| formula | symmetry | case | experimental value | method | remark | result |
|---|---|---|---|---|---|---|
| trigonal Cu2FeAlO4 (10-10) surface | P-3m1 | 12.2 Å thick film | - | r2SCAN+rVV10 | - | magnetic moment per atom 0.62 Bohr magnetons per atom |
| monoclinic KAsF6 (010) surface | C2/m | 7.7 Å thick film | - | r²SCAN | - | electron affinity (EA) 3.35 eV |
| tetragonal Cd2OS (110) surface | I-42d | 7.7 Å thick film | - | LDA | - | electron affinity (EA) 5.10 eV |
| monoclinic Al7PAs6 | Cm | Ge incorporated on the As sublattice (site 6 of 6), 1-in-18 replacement | - | LDA | doubtful: it includes the strain energy of another functional's geometry | energy of substitution 1.90 eV |
| Pd3AuSn2Sb6 | R-3 | (0001) surface, 3.8 Å film | - | HSE | - | WF 4.79 eV |
| monoclinic Pb2Sn2MgCdSe6 | C2 | - | - | PET-OMat-S (machine-learned potential) | - | V/N 26.9 Å³ per atom |
| HfTiN2 | I41/amd | - | - | r²SCAN | - | V/N 10.6 Å³ per atom |
| skutterudite LaPt4Ge12 | - | neutral C at an interstitial site, 34-site supercell | - | rev-vdW-DF2 | - | density of electronic states g(E) within roughly 0.4 eV on either side of the Fermi level 0.374 states/eV per atom |
| NaO2Br | P21/c | (010) surface, 17.0 Å film | - | HISS | - | IP 6.07 eV |
| isoferroplatinum (FePt3) | - | Mo incorporated on the Pt sublattice, 1-in-24 replacement | - | GGA-PBEsol | not the ground state; doubtful | energy of substitution -0.28 eV |
| rutile SnO2 | P42/mnm | P incorporated on the O sublattice, with 12.5% phosphorus | undoped SnO2 (rutile, P42/mnm): band gap = 3.7 eV | DD-r2SCANH | - | computed width of the largest electronic gap close to E_F 1.655 eV; computed energy gap between occupied and unoccupied states 1.655 eV; total spin magnetic moment of the cell 1 μB; largest single-site spin moment (m_max) 0.582 μB |
| monoclinic Cd4Mg3ZnS2Te6 | Cm | - | - | GGA-PBEsol | - | formation energy from the elements -0.62 eV atom⁻¹ |
| hexagonal ZrFe6Ge6 (10-11) surface | P6/mmm | 7.6 Å thick film | - | r²SCAN | not the ground state; doubtful | WF 4.58 eV |
| monoclinic WMo3S3Se5 | Cm | neutral S on the Mo site (next to 2 S and 4 Se), 24-site supercell, all Δμ = 0 relative to the elemental phases | - | HSE06+D3(BJ) | doubtful: it includes the strain energy of another functional's geometry | ΔE_f 5.73 eV |
| trigonal Sc3Ru2In3 | P31m | neutral In interstitial, 24-site supercell, all Δμ = 0 relative to the elemental phases | - | PET-OMat-S (machine-learned potential) | - | ΔE_f 1.73 eV |
| Pd2AuSi4 | R-3m | (11-20) surface, 9.7 Å film | - | HSE | - | density of electronic states g(E) within roughly 0.2 eV on either side of the Fermi level 0.293 states/eV per atom |
| IrRhNi2 | I-4m2 | Pt substituting for Ir, 1 in 9 | - | BEEF-vdW | - | density of electronic states g(E) within roughly 0.4 eV on either side of the Fermi level 1.536 states/eV per atom |
| SiC | R3m | sheet, 1 layer | bulk SiC (cubic, F-43m): smallest direct gap = 6.0 eV (300 K) | HSE | - | computed minimum direct band gap 3.394 eV; harmonic mean of the directional hole effective masses 0.469 m0 |
| tetragonal LaRhP | I41md | - | - | PET-MAD-S 1.6 (machine-learned potential) | - | formation energy from the elements -1.41 eV atom⁻¹ |
| Hf2TiSiC4 | P3m1 | (11-20) surface, 5.1 Å film | - | optB88-vdW | - | IP 3.07 eV |
| Li2BeSiTe4 | I-4 | - | - | HSE | - | computed width of the largest electronic gap close to E_F 2.204 eV; computed energy gap between occupied and unoccupied states 2.204 eV |
| trigonal InAl2PSb2 (11-20) surface | P3m1 | 4.3 Å thick film | - | HISS | - | computed energy gap 2.45 eV |
| In2Al5P4As3 | R3m | neutral Al-on-As antisite (site 3 of 3), 42-atom cell | - | LDA | - | computed energy gap between occupied and unoccupied states 0.000 eV |
| Pd3S | Cmcm | (100) surface, 14.6 Å film | - | r2SCAN+SOC | - | density of electronic states g(E) within roughly 0.2 eV on either side of the Fermi level 0.432 states/eV per atom |
| monoclinic CaAl2SiO6 | Cc | Ge incorporated on the Si sublattice, 1-in-4 replacement | - | GGA-PBEsol | doubtful: the cell isn't fully relaxed | computed width of the largest electronic gap close to E_F 4.219 eV; computed energy gap between occupied and unoccupied states 4.219 eV |
| orthorhombic Cs4Au2AsBi | Amm2 | neutral As monovacancy, 32-site supercell | - | r²SCAN | doubtful | total spin magnetic moment of the cell 1 μB |
| Ti3Al7 | P-1 | In substituting for Al (site 3 of 4), 1 in 21 | - | OFR2 | doubtful: it includes the strain energy of another functional's geometry | energy of substitution 0.71 eV |
| monoclinic Be2HgZn3Te6 | Cm | neutral Te monovacancy (site 1 of 6), 36-site supercell, all Δμ = 0 relative to the elemental phases | - | r²SCAN | - | ΔE_f 3.42 eV |
| tetragonal Cu3SbSe4 | I-42m | Bi incorporated on the Cu sublattice (site 2 of 2), 1-in-24 replacement | - | LDA | doubtful: it includes the strain energy of another functional's geometry | energy of substitution 1.12 eV |
| cubic PtAg3 | Pm-3m | - | - | r²SCAN | - | density of electronic states g(E) within roughly 0.2 eV on either side of the Fermi level 0.291 states/eV per atom; average band velocity magnitude at E_F 9.814 10⁵ m/s |
| hexagonal Sr3PdSn3Bi2 (10-10) surface | P-62m | 7.1 Å thick film | - | r²SCAN | - | density of electronic states g(E) within roughly 0.2 eV on either side of the Fermi level 0.239 states/eV per atom |
| D022 NbAl3 | - | - | - | HSE | - | density of electronic states g(E) within roughly 0.4 eV on either side of the Fermi level 0.114 states/eV per atom |